Calculated properties

[r²SCAN] A15 Nb3Ge (space group Pm-3n) (remark: doubtful: the cells may differ in a second way, such as a distortion that only some of them made, so their differences needn't come from the stated change): smallest first-neighbour distance of germanium = 2.877 Å